Computed values

amorphous SiO<sub>2</sub> with 4.1×10¹⁴ OH/cm², reaction [C4H9O3P]H* + MoF6 → [C4H9O3P]MoF5* + HF at a full inhibitor layer of butylphosphonic acid (bound by BuPO3H2 + OH* → PC4H10O3* + H2O; 3.4 per nm²), less one molecule per cell,, 1.45 nm² cell, gas at 10 Pa | transition-state theory on optB88-vdW//r²SCAN+rVV10 (remark: not checked against measurements; a higher saddle may lie on the way; from a constrained structure, not a true saddle; one patch of a glass that a learned potential made; the products lie above the transition state; the slab has a lower form; the top may be a constrained point on the way into the layer; with estimated vibrations) | Arrhenius activation energy referenced to the adsorbed state at 400 °C 0.83 eV | lg(k/s⁻¹) for the reaction starting from the adsorbed state, 400 °C 7.0 | log10 of the fraction of impinging molecules that react at 400 °C -3.2